[HSE06] Sn2C13Si in P3m1: theoretical band gap = 0.00 eV